First-principles data

Q: What does HSE06 on r2SCAN+rVV10 geometries give for a free-standing (0001) film of 8 cation layers cut from hexagonal (P-3m1) La2O3 (indexed on a 3.9 × 3.9 × 6.1 Å cell, bare) (remark: not checked against measurements; the k-mesh can miss a band edge)?
A: The mean electron affinity χ of the two faces, referenced to the bulk conduction band minimum is 0.91 eV.

Task: estimate the PBEsol on HSE06 geometries result for F on O's site next to S on O's site in monoclinic HfO2 (P21/c) (charge 0, spin 1/2, on the O site with 3 Hf at a mean 2.08 Å and the O site with 3 Hf at a mean 2.08 Å, about C1 symmetry, nucleus: F with 3 Hf at 2.14 to 2.30 Å, part of the defect, 2.3 Å from the atom with the most spin) (remark: this charge is never the stable one).
Answer: atomic spin population (Voronoi partitioning) 0.041 electrons

Q: What does r2SCAN+rVV10 give for the short-circuited CoSi2/o-Hf0.5Zr0.5O2/CoSi2 heterostructure (polar Pca2_1 phase, Si-terminated electrodes, all layers (001)-oriented) (8 cation planes thick, ordered alloy, fluorite-type CoSi2 strained to fit the film, abrupt single-domain model, polarization counted from cubic fluorite, with 1/2 H added for each outermost cation at its top interface, polarized toward the top interface) (remark: not checked against measurements; the electrode is strained by up to 5.1%)?
A: The out-of-plane E-field in the film (negative if depolarizing) is -2.7 MV/cm.

Task: estimate the rev-vdW-DF2 result for (CH3)2NNH2 adsorbed on Mo(110) already carrying 3.6 PF3 adsorbates per square nanometre (surface cell area 1.12 nm²).
Answer: Bader net charge Q_ads 0.18 e, Δφ on adsorption -0.75 eV and highest harmonic vibrational frequency of the adsorbate 3341 cm^-1

Task: estimate the HSE06 result for the Mg–H complex (Mg_C–H_i) in diamond (carbon) (charge +1, spin 1, about C3v symmetry, nucleus: C with 3 C at 1.47 to 1.53 Å and 1 Mg at 1.83 Å, with the most spin, mean of 3 alike).
Answer: ¹³C Fermi contact term a 29.1 MHz, anisotropic ¹³C HFC A_aniso (A∥ = A_iso + 2A_aniso) 25.1 MHz, atomic spin population (Voronoi partitioning) 0.403 electrons, s-orbital spin population in the atom's PAW sphere 0.017 electrons and local p-channel spin population (PAW-sphere projection) 0.270 electrons

Q: What does harmonic transition-state theory on RPBE//rev-vdW-DF2 give for the surface reaction Si3H8* → SiH3SiHSiH3* + H* over PtSi(011), Si-terminated, axes b < a < c, with a preadsorbed Cl density of 6.3 per nm² (surface cell area 1.58 nm²) (remark: the surface itself rearranges; the reactant is unbound in this method, so this means little)?
A: The log10 of the forward rate constant in s⁻¹ at 200 °C is -8.0, the log10 of the forward rate constant in s⁻¹ at 300 °C is -4.8 and the log10 of the forward rate constant in s⁻¹ at 400 °C is -2.5.

Task: estimate the HSE06 result for a Si-site vacancy close to the SiO2/Si0.5Ge0.5(001) interface with relaxed Si0.5Ge0.5 (3.3 Å from interface 2 on the Si0.5Ge0.5 side, at a site with 2 Ge and 2 Si nearest neighbours) (remark: one site in one model; one charge is only metastable; a nearby site is lower; a lower state of another sort isn't counted; includes a wider rearrangement of the stack; this method missed its lab check; includes rebonding).
Answer: trap energy E_T − E_v in Si0.5Ge0.5 band-edge reference, vertical transition +1 → 0 0.06 eV, E_relax after vertical transition (+1 → 0) 0.29 eV and 1D configuration coordinate offset ΔQ, charge states +1/0 22.2 amu^½ Å

Q: What does B3LYP-D4/C-PCM give for the first transition state in the aqueous cleavage of the Si-C bond of SiF3-CH2Si(OH)3 (a cluster model of SiC or SiCO) by HF2⁻ (3 further explicit waters, etchant at 1 mol/L, associative path; at this point: Si-F forms and H transfer)?
A: The distance between the central Si and the leaving C is 1.833 Å, the unsigned wavenumber of the imaginary mode is 189 cm^-1, the incipient Si–F bond length is 2.246 Å and the angle between the forming bond and the leaving-group bond is 86 degrees.

Task: estimate the r2SCAN + T-matrix and Boltzmann transport result for F on P's site in zinc-blende BP (F-43m) (charge -1, 1 unpaired electron, F relaxed off the site, no free-carrier scattering, 1e20 defects/cm³) (remark: this method missed its lab check on dopants that give free carriers; leaves out scattering by the defect's spin or reorientation).
Answer: κ_L (300 K, boundary MFP 20 nm) 24.5 W/(m·K), κ_L (300 K, boundary MFP 100 nm) 49.3 W/(m·K) and κ_L (300 K, boundary MFP 1000 nm) 83.0 W/(m·K)

Q: What does LAK on r2SCAN geometries give for an O atom (bonded to 4 Zn; 2.97 Å from the defect) at an O vacancy with one H 2.8 Å away (charge -1; as H on metal; the missing O was bonded to 3 Ga; the metals nearest to the vacant site are Ga at 1.5 Å, Ga at 1.6 Å, Ga at 2.5 Å, Zn at 3.3 Å and Zn at 3.7 Å) in gallium zinc oxide (amorphous, 1 Ga per 2 Zn) (remark: such values missed their lab check; a learned potential made the glass; metals trap two of the electrons, and in HSE06 such forms are almost never as stable as charge +1)?
A: The ¹⁷O NMR quadrupolar coupling parameter C_Q is -1.70 MHz.

Task: estimate the r2SCAN on r2SCAN+rVV10 geometries result for a freestanding ZrO2 membrane with (101) faces and 6 cation layers, derived from the tetragonal P42/nmc polymorph (indexed on a 3.6 × 3.6 × 5.2 Å cell, with 2 H2O taken up on each face, doped with 2 N for O and 1 O vacancy per 45 Å² cell, dopants in the second cation layer) (remark: not checked against measurements; includes a lasting rearrangement of the host; sensitive to the arrangement of H).
Answer: change in E_vac(dopant side) − E_vac(far side) due to doping -0.53 eV

Q: What does HSE06 give for a substitutional Cr impurity at the Ga site in zinc-blende gallium(III) antimonide (F-43m) (lowest-energy structure taken separately for each charge) (remark: not checked against measurements)?
A: The Ω_rel at q = 0 is 2.6 Å3, the min. slope of formation energy vs. (001) biaxial tensile strain across orientational variants of the defect, charge 0 is -43 meV/%, the largest (most positive or least negative) strain derivative of the formation energy among defect orientations, (001) biaxial tension, q = 0 is 6 meV/%, the strain derivative of the defect formation energy for uniaxial stress along [110] (tensile strain positive), charge state 0, minimum over defect orientations is -56 meV/% and the dE_f/dε for uniaxial stress ∥ [110] (ε > 0 in tension, q = 0, max. over orientations) is 15 meV/%.

Q: What does r2SCAN give for a Ga atom (bonded to 4 O; 3.33 Å from the defect) at an O vacancy holding one H (charge -1; as H on metal; the missing O was bonded to 1 In, 1 Ga and 2 Zn; nearest metals Ga at 2.0 Å, Zn at 2.1 Å, Zn at 2.1 Å, In at 2.5 Å and Ga at 3.3 Å) in amorphous multicomponent oxide with In, Ga and Zn cations in a mole ratio of 3:1:2 (remark: not checked against measurements; a learned potential made the glass; it may ionize in a larger cell; metals trap two of the electrons, and in HSE06 such forms are almost never as stable as charge +1; without the cell's charged background, about 0.2 eV higher per unit of positive charge; with the core hole its sign may differ)?
A: The Ga 1s binding energy shift in the initial-state approximation, relative to the Ga mean in the pristine film is -0.10 eV and the initial-state Ga 1s core-level binding energy shift relative to the same atom in the defect-free structure is -0.04 eV.

Q: What does r2SCAN+rVV10 with HSE06 band edges give for interstitial Ta in cristobalite-like GeSe2 (I-42d) (in the growth that favours it most, with chemical potentials relative to the elements of -1.97 eV for Ta) (remark: a lower state may be missing; the defect may not keep this charge in a larger cell; not checked against measurements)?
A: The formation energy at the VBM for charge state -4 is 11.36 eV.

Q: What does r2SCAN give for an O atom (bonded to 2 Ga and 1 Zn; 2.73 Å from the defect) at interstitial H (charge +1; as a hydroxyl; nearest metals Zn at 2.5 Å, Zn at 2.5 Å, In at 2.6 Å, In at 2.7 Å and In at 2.8 Å) in amorphous In-Ga-Zn oxide (In:Ga:Zn = 1:3:2) (remark: such values missed their lab check; a learned potential made the glass)?
A: The ¹⁷O NMR quadrupolar coupling parameter C_Q is 5.38 MHz and the EFG asymmetry parameter η is 0.41.

Q: What does DD-PBE0 on HSE06 geometries give for the B–Cl complex (B_Si–Cl_C) in 4H-carborundum (4H polytype, charge +1, spin 1/2, on the hexagonal site of C and the quasi-cubic site of Si, about C1 symmetry, nucleus: Si with 4 C at 1.89 to 1.91 Å and 1 Si at 2.64 Å, 2.64 Å from the atom with the most spin) (remark: the isotropic part lacks core polarization)?
A: The Si-29 contact hyperfine constant is -1.84 MHz and the axial component b of the ²⁹Si hyperfine tensor (A∥ = a + 2b) is -1.50 MHz.

Task: estimate the r2SCAN+rVV10 result for a substitutional Cr impurity at the Mg site in cubic Mg3CdTe4 (P-43m) (atomically ordered alloy).
Answer: number of unpaired electrons in the +2 charge state 2, number of unpaired electrons in the +1 charge state 3, number of unpaired electrons in the 0 charge state 4, number of unpaired electrons in the -1 charge state 5, Cr local moment for q = +2 (PAW sphere) 2.75 μ_B and Cr local moment for q = +1 (PAW sphere) 3.08 μ_B

Q: What does RPBE ΔSCF on r2SCAN+rVV10 geometries give for a C atom (in CH3; bonded to 3 H, and to 3 W of the surface) of the adsorbed product of the step InMe3 → InMe2* + Me* on bare W(110) (coverage 0.88 per nm²) (remark: its lab check passed, but had no case like this; the product may have lower forms)?
A: The C 1s core-level binding energy relative to E_F (calibrated against one experimental peak) is 284.51 eV.

Q: What does RPBE on r2SCAN geometries give for the recoil ejection of F from the surface of fluorinated wurtzite ZnO(0001), with 5.6 bridging F per nm² (kick along the outward normal to the F atom, which has 3 F-Zn bonds to the surface and lies 0.01 Å below the highest atom, 1.08 nm² cell at 0 K) (remark: not checked against measurements; not converged with the k-mesh)?
A: The single-point removal energy of neutral F with no geometry optimization is 4.76 eV.

Task: estimate the HSE06 result for a C dangling bond with three Si back bonds near the interface of SiO2 on 4H-SiC{0001} polar faces (0.8 Å into the 4H-SiC from interface 2, the C face, (000-1), of 4H-SiC against SiO2, total charge -1, reaction: C-H + H in a bond of the channel → bare C + H2) (remark: one path at one site in one model; the bonds that change differ from those named; more than one step, with one saddle converged; only one step of a longer route, starting from an intermediate; the bond breaks after this top; this method missed its lab check).
Answer: energy of the transition state relative to the neutral dangling bond alone, H2 in the gas and an electron at the conduction edge of 4H-SiC 0.88 eV

Task: estimate the r2SCAN result for I trapped at a vacancy of Ti in TiSi (Pnma) (I next to 6 Si and 4 Ti, host Si displaced off the lattice sites) (remark: rough, from a coarse k-mesh).
Answer: defect relaxation volume 14.1 Å3

Task: estimate the LC-ωPBE-D3(BJ)/SMD//B3LYP-D4 result for the aqueous cleavage of the Si-N bond of Si(OH)3-N(CH3)SiH3 (a cluster model of SiCN) by acid hydrolysis with H3O⁺ (3 further explicit waters, etchant at 1 mol/L, associative path) (remark: this method missed its lab check; the change with temperature is unreliable; ωB97M-V's Si-N barriers are far below those from measured etch rates).
Answer: per-bond log10 TST rate (rate in s⁻¹) for 1 M etchant at T = 80 °C 5.9 and per-bond log10 TST rate (rate in s⁻¹) for 1 M etchant at T = 160 °C 5.4

Q: What does transition-state theory on PBEsol give for a single Mg adatom at a close-packed step of Ta(110) (remark: the same calculation in r2SCAN+rVV10 missed its lab check on barriers; only a scale, as the barrier is under 3 kT)?
A: The periphery-diffusion hopping rate per path along the foot of the step at 400 °C is 2e+11 s⁻¹.

Q: What does r2SCAN give for P on In's site near the interface of Al2O3 on In-terminated InP(001) (0.4 Å into the InP from interface 1, the upper cation-terminated (001) face of InP against Al2O3, at a site bonded to 3 O + 2 P, Fermi level at the VBM of InP, against black P and tetragonal In) (remark: one site in one model; includes a wider rearrangement of the stack; not checked against measurements)?
A: The formation energy (q = +2) is 0.87 eV.